{"compound": "HfNiS4Zr", "space_group": "No. 8", "system": "+2% biaxial strain in (001), no Poisson relaxation", "method": "DFT (r2SCAN)", "frequency of the lowest Γ-point optical mode (negative values denote imaginary frequencies) [1/cm]": 92.07}